hydroxylated (0001) slab of wurtzite ZnO (bridging OH: 5.6 nm⁻²), O atom (in CHO2; bonded to C, and to Zn of the surface; one of 2 alike) of the adsorbed product of the step OH* + HCOOH → O2CH* + H2O, adsorption density 0.92 nm⁻² by r2SCAN ΔSCF on r2SCAN+rVV10 geometries (remark: the slab has an unscreened polarization field; the slab's own field lowers the top's lines by roughly 0.2 eV against the substrate's; the product may have lower forms) => O 1s BE (vs. E_vac of the adsorbate-free surface, one-point calibration to experiment) 535.61 eV, O 1s CLS relative to the substrate component 2.33 eV, O 1s initial-state shift vs. the substrate line 1.04 eV
hydroxylated α-Al2O3 (0001) facet with bridge-bonded OH at a surface concentration of 15.3/nm², surface O atom (bonded to H and 2 Al, and to Al of the adsorbate; donating 2 H bonds to O; 0.1 Å above the adsorbate-free surface's top heavy atom) beside intact adsorbed AlH3(NEtMe2), adsorption density 0.73 nm⁻² by r2SCAN ΔSCF on r2SCAN+rVV10 geometries (remark: its lab check passed, but had no case like this) => O 1s BE (vs. E_vac of the adsorbate-free surface, one-point calibration to experiment) 536.18 eV, O 1s CLS relative to the substrate component 1.94 eV, O 1s initial-state shift vs. the substrate line 1.49 eV, final-state contribution to the O 1s core-level shift relative to the substrate peak 0.45 eV
β-Ga2O3 (010) surface without adsorbates, O atom (bonded to H and C, and to Ga of the surface; donating an H bond to O) of intact adsorbed iPrOH, adsorption density 0.73 nm⁻² by HSE06 ΔSCF on r2SCAN+rVV10 geometries (remark: its lab check passed, but had no case like this; the surface is metastable, as it has a lower form) => O 1s BE (vs. E_vac of the adsorbate-free surface, one-point calibration to experiment) 538.63 eV, O 1s CLS relative to the substrate component 2.34 eV
fluorinated monoclinic HfO2(-111) surface (18.3 F/nm²), O atom (bonded to O, and to Hf of the surface) of intact adsorbed O3, adsorption density 0.76 nm⁻² by PBEsol ΔSCF on r2SCAN+rVV10 geometries (remark: its lab check passed, but had no case like this; the surface is metastable, as it has a lower form; less sure, as electrons probably drifted into a level that the hole pulls down) => O 1s BE (vs. E_vac of the adsorbate-free surface, one-point calibration to experiment) 540.17 eV, O 1s CLS relative to the substrate component 2.34 eV